Computed values

formula	symmetry	observed	functional	result
monoclinic CuLaSe2	P2_1/c	-	DFT-r2SCAN	κL along a at 300 K (BTE, r2SCAN) 1.20 W/(m·K); BTE-calculated b-direction phonon thermal conductivity κph at 300 K in r2SCAN 1.40 W/(m·K); lattice thermal conductivity along the c axis at 300 K (BTE, r2SCAN) 1.19 W/(m·K); phonon mean free path at which the normalized cumulative κL reaches 0.5 (BTE with r2SCAN, T = 300 K) 24.1 nm; κL (avg., isotopically pure, 300 K, r2SCAN-BTE) 1.26 W/(m·K); 4-phonon to total scattering rate ratio for heat-carrying modes (phonon BTE, r2SCAN, 300 K) 17.0 %
orthorhombic AuRbO2	Cmcm	-	HSE06 with spin-orbit coupling	E_inv (HSE06, negative for inverted bands) 3.94 eV; Eg (HSE06+SOC) 3.32 eV; topologically nontrivial band gap calculated with HSE06 0.00 eV
tetragonal CoMnGe4	I4/m	-	r2SCAN, with independent particles	extinction coefficient k of the film at 193 nm 2.76; film RI at 193 nm 1.13; absorber thickness for OD = 3 at λ = 193 nm 40 nm
monoclinic ZnAs2	-	band gap 0.92 eV	DFT-HSE06	calculated minimum direct band gap 0.94 eV